Compound & System & Method & Remark & Result \\
\hline
germanium (001) (clean, 2x1 reconstruction) & band of the rock of SiH2 bonded to C and Ge (mixed with the rock of CH3 bonded to Si; one mode per cell) at the reacting site after the step SiH3CH3(g) → SiH2CH3* + H* (at the two atoms of one dimer (bare Ge and bare Ge)), cell area 2.6 nm² & GGA-PBEsol & not checked against measurements; the product may have lower forms; rough, from few k-points & in-plane infrared intensity I$_x$ + I$_y$ per cell 6.2 km/mol \\
hydroxylated α-cristobalite SiO$_2$(101) (single silanols, 4.9 OH/nm²) & band of the bend of OH bonded to Si (mixed with the Si-O stretch of OH bonded to Si; one mode per cell) at the reacting site before the step O-HfCl3* + H2Se → O-HfCl2(SeH)* + HCl (earlier: HfCl4 binds at O-H and loses Cl as HCl), cell area 1.6 nm² & GGA-PBEsol & not checked against measurements & IR intensity per cell with the field normal to the surface 50 km/mol \\
amorphous HfO$_2$ surface with 6.7 OH groups per nm² & band of the Hf-O stretch of OH bonded to two Hf (the higher in wavenumber of 2 such; 2 modes per cell) at the reacting site after the step O-HfCl3* + H2O → O-HfCl2(OH)* + HCl (earlier: HfCl4 binds at O-H and loses Cl as HCl), cell area 1.2 nm² & GGA-PBEsol & not checked against measurements; one small patch, and a learned potential made the glass; the product may have lower forms; less sure, as it couples to atoms that were held; rough, from few k-points & in-plane infrared intensity I$_x$ + I$_y$ per cell 180 km/mol \\
clean Si(001)-2×1 & band of the scissor of GeH2 bonded to Ge (mixed with the scissor of GeH2 bonded to two Ge; one mode per cell) at the reacting site after the step Ge2H6(g) → Ge2H5* + H* (at the two atoms of one dimer (bare Si and bare Ge)), 2.4 nm² cell & r2SCAN+rVV10 & not checked against measurements; the product may have lower forms & IR intensity per cell with the field normal to the surface 2.1 km/mol \\
amorphous InGaZnO$_4$ surface with 6.9 OH groups per nm² & band of the Zn-O stretch of O bonded to Ga and Zn (mixed with the Ga-O stretch of O bonded to Ga and Zn; one mode per cell) at the reacting site after the step O-H* + O-ZnEt* → (O)2Zn* + C2H6 (earlier: ZnEt2 binds at O-H and loses Et as C2H6), cell area 1.2 nm² & GGA-PBEsol & not checked against measurements; one small patch, and a learned potential made the glass; the product may have lower forms; rough, from few k-points & in-plane infrared intensity I$_x$ + I$_y$ per cell 9.0 km/mol \\
Ru(0001)-(2×2)-O (hcp hollow, 1/4 ML) & band of the symmetric C-H stretch of CH3 bonded to Pt (2 modes per cell) at the reacting site after the step Pt(MeCp)Me3 → Pt(MeCp)Me2* + Me*, cell area 1.0 nm² & r2SCAN+rVV10 & not checked against measurements; the product may have lower forms & IR intensity per cell with the field normal to the surface 8.1 km/mol \\
β-Si$_3$N$_4$(0001) (NH$_2$: 6.0 nm⁻², NH: 6.0 nm⁻²) & band of the C-H stretch of CH bonded to two C (5 modes per cell) at the reacting site after the step N-H* + SiPh(OMe)3 → N-SiPh(OMe)2* + MeOH, cell area 1.5 nm² & r2SCAN+rVV10 & not checked against measurements; the product may have lower forms & IR intensity per cell with the field normal to the surface 5.2 km/mol \\
bare monoclinic ZrO2(-111) & band of the symmetric N-C stretch of CH3 bonded to N (one mode per cell) at the reacting site after the step SiMe3(NMe2) → SiMe3* + NMe2*, 1.3 nm² cell & GGA-PBEsol & not checked against measurements; the product may have lower forms; rough, from few k-points & in-plane infrared intensity I$_x$ + I$_y$ per cell 29 km/mol \\